DFT results

Calculations on a Zn atom occupying a vanadium lattice site (Zn<sub>V</sub>) in scheelite scandium vanadate (1 in 4) with r²SCAN yield a net spin moment of the cell of 3 μB and a largest spin moment on one atom of 0.721 μB.
Calculations on Cu substituting for Ni in Ni2SiO4 [Fd-3m] (1 in 8) with r2SCAN+rVV10 yield a net spin moment of the cell of 15 μB and a largest spin moment on one atom of 1.663 μB.
With GGA-PBEsol, we obtain for a neutral Al vacancy (VAl) (site 5 of 6) in aluminium oxide [Pm, no. 6] (30-atom cell) a net spin moment of the cell of 3 μB and a largest spin moment on one atom of 0.501 μB.
Calculations on Cr substituting for Zn (site 3 of 3) in 6H-ZnS [P63mc] (1 in 18) with r2SCAN+rVV10 yield a net spin moment of the cell of 4 μB and a largest spin moment on one atom of 3.450 μB.